Simulation summary

At the r2SCAN+rVV10 level, Se3SnSr2 [Immm] shows a tin 5s occupation number per atom of 1.9, a VBM-referenced center of mass of the occupied Sn 5s partial DOS of -5.52 eV, a tin 5p occupation number per atom of 1.7, a selenium 4p occupation number per atom of 5.1 and a VBM-referenced center of mass of the occupied Se 4p partial DOS of -2.18 eV. At the r2SCAN meta-GGA level, CaCuNiP2 [I-4m2] shows a Re εr at 633 nm wavelength of -1.1 and an imaginary permittivity ε″ at 633 nm of 11. According to r2SCAN meta-GGA, CuPd5 [C2/m] has a stiffness coefficient c46 of -21.8 GPa. According to HSE06 hybrid DFT, As2Ba2O5 [P21/c] has a calculated E_gap of 4.12 eV. According to r2SCAN meta-GGA, AlAuCuSc [F-43m] has a L* (CIELAB colour) of 76, a colour parameter a* of 3, a CIE 1976 b* coordinate of 10 and a CIELAB chroma C* of 11. According to r2SCAN+rVV10, AuSbBr4 [C2/c] has an atomic volume of 36.4 Å³/atom. At the r2SCAN+U level, F6TiTl3 [Immm] shows an electric field gradient (EFG) Vzz at titanium nuclei of 7.94 ×10²¹ V/m², a ηQ(Ti) of 0.13, a Ti NQCC (absolute value) of 47.4 MHz and a highest ν_NQR(Ti) of 10.1 MHz. At the r2SCAN meta-GGA level, 6H-AlCaSi shows a plasma frequency of 3.57 eV, a √⟨v_F²⟩ of 5.78 ×10⁵ m/s, an electrical resistivity times electron MFP of 23.3 ×10⁻¹⁶ Ω m², a plasma frequency along the direction where it is lowest of 2.10 eV, a maximum plasma frequency of 4.11 eV and a ρλ along the most favorable axis of 17.9 ×10⁻¹⁶ Ω m².